DFT results

the reaction SiH3N(CH3)2* → SiH2N(CH3)2* + H* on Co/Si-terminated CoSi(100) precovered with 3.4 CO per nm², 1.17 nm² cell | r2SCAN+rVV10//rev-vdW-DF2 (remark: the same calculation in rev-vdW-DF2 missed its lab check on clean surfaces' barriers; the slab's lower magnetic state isn't used) | energy of the transition state relative to the gas-phase reactant -2.42 eV
amorphous phase of In-Ga-Zn-O with 1:3:2 cation stoichiometry, O vacancy with one H 4.2 Å away (charge 0; as H on metal; the missing O was bonded to 2 In and 1 Ga; the metals nearest to the vacant site are Ga at 1.9 Å, Zn at 1.9 Å, Zn at 2.3 Å, In at 3.1 Å and Ga at 3.8 Å) | HSE06 on r2SCAN geometries (remark: not checked against measurements; a learned potential made the glass; this form is never the stable one in HSE06) | standard deviation of the whole ESR pattern from In, Ga and H hyperfine splittings 26.9 mT | standard deviation of the whole ESR pattern from In, Ga and H hyperfine splittings (without the nucleus that adds most) 9.4 mT | participation ratio of the spin (as a share of a cell of about 170 atoms) 0.045
amorphous phase of In-Ga-Zn-O with 1:2:1 cation stoichiometry, Ga atom (neighbours O at 1.91, 1.95, 2.00 and 2.06 Å; H at 1.67 Å; nearest metal Zn at 2.90 Å; 1.67 Å from the defect) at an O vacancy holding two H (charge +2; as one H on metal and a hydroxyl; the missing O was bonded to 1 In, 1 Ga and 1 Zn; nearest metals Zn at 1.9 Å, Ga at 2.1 Å, In at 2.9 Å, Ga at 3.3 Å and Ga at 3.3 Å) | r2SCAN meta-GGA (remark: such values missed their lab check; a learned potential made the glass) | quadrupole coupling C_Q of ⁷¹Ga -9.3 MHz | field-gradient asymmetry η 0.43
In-Zn-O in the amorphous phase (In:Zn at. ratio 1:1), O atom (bonded to 3 In and 1 Zn; 3.91 Å from the defect) at interstitial H (charge +1; as a hydroxyl; nearest metals Zn at 2.2 Å, In at 2.6 Å, In at 2.7 Å, In at 2.7 Å and In at 2.9 Å) | r2SCAN meta-GGA (remark: not checked against measurements; a learned potential made the glass; without the cell's charged background, about 0.2 eV higher per unit of positive charge; with the core hole its sign may differ) | initial-state O 1s binding-energy shift (relative to its element's mean in the defect-free film) 0.02 eV | initial-state O 1s binding-energy shift (relative to the same atom without the defect) 0.04 eV
Mg-doped AlAs (F-43m, 3.4×10²⁰ cm⁻³, 1.56% of Al sites substituted), periodically doped with neutral impurities, r2SCAN cell parameters from before doping, excluding SOC | LAK on r2SCAN geometries (remark: not checked against measurements) | number of free holes per dopant 1
ferroelectric LiNbO3 (R3c), Fe on Nb's site | DD-RSH-CAM (remark: less sure for a partly filled d or f shell; the carriers may be the host's own; a charge may not be stable; this method missed its lab check) | transition level above valence band (+5/+4) 1.63 eV | transition level below conduction band (+5/+4) 4.57 eV
zinc(II) oxide, tellurium replacing oxygen (Te_O), total magnetic moment 0 μB for q = +6 and 1 μB for q = +5 | HSE06 hybrid DFT (remark: the same atoms are lower as another defect; it has rearranged away from the named sites; one charge is never the lowest (negative U); an unsure charge correction; one vibration describes it poorly; from an extrapolated curve; such barriers missed their lab check, and real ones can be far lower) | classical capture barrier from the configuration-coordinate curves (electron capture at charge +6) 0.24 eV | Marcus capture barrier (electron capture at charge +6) 0.09 eV | Marcus capture barrier (hole capture at charge +5) 0.14 eV
N vacancy with added 2 H near the interface of pseudomorphic Al0.25Ga0.75N on GaN(0001), 1.0 Å into the Al0.25Ga0.75N from interface 1, the Ga face, (0001), of GaN against Al0.25Ga0.75N | r2SCAN meta-GGA (remark: one site in one model; not checked against measurements) | binding energy (positive if bound) relative to 2 free H atoms (Fermi level at mid-gap of GaN) 4.32 eV | binding energy (positive if bound) relative to 2 free H atoms (Fermi level at the CBM of GaN) 4.32 eV
In-Zn-O in the amorphous phase (In:Zn at. ratio 5:1), O atom (bonded to 3 In at 2.16 to 2.18 Å), pristine, quenched model 5 | LAK on r2SCAN geometries (remark: such values missed their lab check; a learned potential made the glass) | quadrupole coupling C_Q of ¹⁷O 4.97 MHz
In-Ga-O in the amorphous phase (In:Ga at. ratio 1:1), O atom (bonded to 3 In and 1 Ga; 3.25 Å from the defect) at an O vacancy (charge 0; the missing O was bonded to 2 In and 2 Ga; nearest metals Ga at 1.3 Å, In at 1.9 Å, In at 2.2 Å, Ga at 2.6 Å and Ga at 3.6 Å) | LAK on r2SCAN geometries (remark: such values missed their lab check; a learned potential made the glass; the sign means little, as η is near 1) | quadrupole coupling C_Q of ¹⁷O -2.31 MHz
In-Zn-O in the amorphous phase (In:Zn at. ratio 1:2), Zn atom (bonded to 4 O; 3.08 Å from the defect) at an O vacancy holding two H (charge 0; as two H on metals; the missing O was bonded to 1 In and 3 Zn; nearest metals Zn at 1.8 Å, In at 1.8 Å, Zn at 2.2 Å, Zn at 2.7 Å and In at 3.2 Å) | r2SCAN meta-GGA (remark: not checked against measurements; a learned potential made the glass; with the core hole its sign may differ) | initial-state Zn 1s binding-energy shift (relative to its element's mean in the defect-free film) -0.25 eV | initial-state Zn 1s binding-energy shift (relative to the same atom without the defect) 0.02 eV
uncharged 180° DW in SnS-type SnGeTe2 monolayer (top sublayer Ge/Te, bottom sublayer Sn/Te), supercell of 6 cells with a pair of walls, initialized on a top-metal row | r2SCAN+rVV10 (remark: not checked against measurements; the wall may be at a saddle, and functionals differ widely) | wall energy (negative if stripes are preferred) 57.86 meV/Å | peak polar displacement between the walls as a share of the uniform layer's 0.93